DFT results

According to DFT-r2SCAN, aluminum at the zirconium position (Al_{Zr}) in ordered Hf0.5Zr0.5O2 (Pc) (N↑ − N↓ equivalent to 1 μB at q = 0 and 0 μB at q = -1) (remark: the same atoms are lower as another defect; from an extrapolated curve; such values missed their lab check) has a Franck–Condon relaxation energy in charge state 0 after a vertical transition from charge state -1 of 0.98 eV and a Huang–Rhys factor S for relaxation in charge state 0 from the geometry of charge state -1 of 28.
At the r²SCAN+rVV10 level, one NO molecule in amorphous SiO2 with one OH group per six Si atoms (Si36O75H6 model) (static geometry at the minimum-energy site of one simulation cell, centre 3.14 Å from the closest atom of the guest-free glass, closest contact N···H = 2.10 Å) (remark: the glass is a bond-switching model; the search can miss sites where the gas takes an electron or reacts) shows a sum of the net Bader charges of the molecule's atoms of 0.01 e, a molecular spin population as a fraction of that of the isolated molecule of 0.97, a separation of the bonded atoms in the molecule of 1.163 Å, a largest atomic displacement u_max (glass atoms only) of 1.06 Å and a strain energy stored in the glass of 0.05 eV.
At the LAK on r²SCAN geometries level, α-phase Ga2O3 (space group R-3c) with 3.12% of the Ga atoms replaced by Zr (1.3×10²¹ cm⁻³) (neutral dopants in a periodic supercell, undoped r2SCAN lattice parameters, without SOC) (remark: not checked against measurements) shows a Fermi level position with respect to the conduction band edge (E_F − E_c) of 1.205 eV.
At the r²SCAN-D4//ωB97X-D3(BJ) level, the product complex of the gas-phase ligand exchange Ni(CH2CHCH2)Cp + Al(N(CH3)2)3 → Ni(N(CH3)2)Cp + Al(CH2CHCH2)(N(CH3)2)2 (singlet) (remark: not checked against measurements) shows a ΔH(298 K) relative to separated reactants of -80.4 kJ mol⁻¹.
According to r²SCAN+rVV10, the ligand transfer F* + Al(C2H5)3 → C2H5* + AlF(C2H5)2, which hands C2H5 to a top Li atom (originally bonded to 5 F) on LiF(100) (1.18 nm² cell) (remark: not checked against measurements) has an adsorption energy before reaction (negative if bound) of -1.24 eV, a reaction energy from the separated reactants to the separated products of 1.60 eV, a reaction energy from the separated reactants to the adsorbed products, before desorption of 0.75 eV and an E_des(product) of 0.84 eV.
At the LAK on r²SCAN geometries level, Si_Sn-doped Zn2SnO4 (P4122) at 25% site fraction, 3.1×10²¹ Si/cm³ (neutral dopants in a periodic supercell, undoped r2SCAN lattice parameters, without SOC) (remark: not checked against measurements; other states lie between the host-like edges) shows a computed gap between occupied and unoccupied bands of the doped supercell at the sampled k-points of 2.067 eV.
According to r²SCAN+rVV10, a surface O atom (bonded to Si, and to Mo of the adsorbate; 0.5 Å below the adsorbate-free surface's top heavy atom; one of 2 alike) beside the adsorbed product of the step O-H* + (O)2MoCl3* → (O)3MoCl2* + HCl (earlier: MoCl5 binds at O-H and loses Cl as HCl, then the grafted group loses Cl as HCl to another O-H) on a-SiO2 (4.1 OH/nm²) (adsorbed at a surface density of 0.69 × 10¹⁴ per cm²) (remark: one small patch, and a learned potential made the glass; the surface is metastable, as it has a lower form; the product may have lower forms) has a bond distance R(O–Si) of 1.67 Å and an O–Mo bond length to the adsorbate of 1.87 Å.
According to HISS, interstitial O near the interface of monoclinic HfO2(001) on amorphous SiO2 (6.3 Å into the monoclinic HfO2 from interface 1, bonded to 3 Hf + 1 O at charge +2, bonded to 3 Hf at charge -2) (remark: one site in one model; the defect moves or rebonds away from this site; its depth differs with its charge; the same calculation in HSE06 missed its lab check) has a (0/-2) charge transition level above the VBM of monoclinic HfO2 of 2.84 eV.
At the PBEsol on r²SCAN geometries level, the nickel interstitial (Ni_{i}) in V2AlC (P6_3/mmc) (remark: not checked against measurements) shows a solution energy of Ni relative to bulk Ni of 1.43 eV.
At the r²SCAN on r²SCAN+rVV10 geometries level, an N atom (bonded to 2 C and Si) of intact adsorbed SiMe2(NMe2)2 on clean GaAs(110) surface (adsorbed at a surface density of 0.74 × 10¹⁴ per cm²) shows a ground-state Bader charge of N of -1.59 e, a N Bader charge (core-hole state, incl. hole charge) of -1.34 e and a Bader electrons gained by the adsorbate upon core-hole creation (overestimates the charge transfer) of 0.12.
According to DFT-r2SCAN, a complex of vanadium at the silicon position and chlorine at the carbon position in 4H-SiC (on the quasi-cubic site of C and the quasi-cubic site of Si, net spin 3 μB at charge +1 and 2 μB at charge 0) (remark: the spin is unsure; such barriers missed their lab check, and real ones can be far lower) has a classical barrier to electron trapping by the defect in charge state +1, from configuration-coordinate curves of 0.03 eV and a Marcus-theory energy barrier to electron capture, initial charge +1 of 0.00 eV.
According to optB88-vdW//rev-vdW-DF2, the reaction Mo(CH2CHCH2)Cp(CO)2* → Mo(CH2CHCH2)(CO)2* + (Cp)* on Mo(321) precovered with 10.8 NH per nm² (1.67 nm² of surface per periodic cell) (remark: the same calculation in rev-vdW-DF2 missed its lab check on clean surfaces' barriers; an adsorbed state may be short-lived; it may split as it lands; the path may rise further; only an estimate, as no saddle converged) has an activation energy (E_a) relative to the adsorbed reactant state of 1.88 eV.